- Cd2AsI (R-3m), +1% equibiaxial strain in (10-10): PBEsol strain normal to the (10-10) plane -0.940 %
- SnPbSe2 (R-3m), -3.6% biaxial strain in the (10-10) plane: PBEsol strain normal to the (10-10) plane 3.532 %
- CoNiSi4 (R-3m), -2% equibiaxial strain in (10-10): PBEsol strain normal to the (10-10) plane 1.712 %
- Mo2Ru3 (R-3m), +1% biaxial strain in the (10-10) plane: PBE strain normal to the (10-10) plane -0.901 %
- PbSn (R-3m), -3% biaxial strain in the (10-10) plane: PBE strain normal to the (10-10) plane 5.240 %
- HgCdSTe (R3m), +1.5% equibiaxial strain in (10-10): PBEsol strain normal to the (10-10) plane -1.653 %
- Cs2CdSe2O6 (R-3m), +0.75% biaxial strain in the (10-10) plane: LDA strain normal to the (10-10) plane -0.586 %
- SnSi3Ge4 (R3m), -1.2% equibiaxial strain in (10-10): LDA strain normal to the (10-10) plane 0.776 %
- CdMgSTe (R3m), +1% equibiaxial strain in (10-10): PBE strain normal to the (10-10) plane -0.916 %
- Hf3Zr2O10 (R-3m), +1.5% equibiaxial strain in (10-10): PBEsol strain normal to the (10-10) plane -1.575 %
- CoPd (R-3m), -1.5% biaxial strain in the (10-10) plane: PBEsol strain normal to the (10-10) plane 1.353 %
- Ti3Nb2N5 (R-3m), +0.8% equibiaxial strain in (10-10): PBEsol strain normal to the (10-10) plane -0.609 %